Calculated properties

The (100) surface plane of CsCl-type YbTl (Tl-terminated, with Yb beneath) was studied in r2SCAN, where its work function equals 3.99 eV.
Within r2SCAN, the (011) surface plane of Ba6Ge5N2 (Pmmn) (Ge-terminated, with Ba (out of BaGe) and Ge beneath) is found to have a work function of 2.45 eV.
The (110) surface plane of Th6Mn23-type Zr6Fe23 (terminated by half a plane of Fe, with 2 Zr beneath) was studied in r2SCAN, where its work function equals 4.03 eV.
Within r2SCAN, the (0001) surface plane of Ba2IrO6 (P6_3mc) (Ba-terminated, with 3 O beneath) is found to have a work function of 4.61 eV.
The (101) surface of TaW2Mo (Immm) (ending in half a plane of Mo over W) was studied in r2SCAN, where its work function equals 3.87 eV.
Within r2SCAN, the (0001) surface plane of diniobium carbide (P-3m1) (Nb-terminated, with C beneath) is found to have a work function of 4.62 eV.
The (111) surface of CeRh3B (Pm-3m) (ending in B over CeRh3) was studied in r2SCAN, where its work function equals 4.15 eV.
Within r2SCAN, the (111) surface plane of HfFeRhGa (F-43m) (terminated by half a plane of Fe, with Ga beneath) is found to have a work function of 4.21 eV.
The (010) surface plane of FeAl2 (Fddd) (Al-terminated, with Fe beneath) was studied in r2SCAN, where its work function equals 4.74 eV.
Within r2SCAN, the (10-10) surface plane of Co2Ga2Sn (P-3m1) (Sn-terminated, with CoGa beneath) is found to have a work function of 4.36 eV.
Within r2SCAN+rVV10, the (01-12) surface plane of Sb8Te3 (R-3m) (Sb-terminated, with Sb and Te beneath) is found to have a work function of 4.55 eV.
Within r2SCAN, the (100) surface of TiFe (Pm-3m) (ending in Ti over Fe) is found to have a work function of 4.27 eV.